KLuW2O8 (C2/c, no. 15) was studied in vdW-DF2, where its ΔH_f equals -2.89 eV per atom.
CeB4 (P4/mbm, no. 127) was studied in r2SCAN, where its atomisation energy per atom equals 6.41 eV per atom.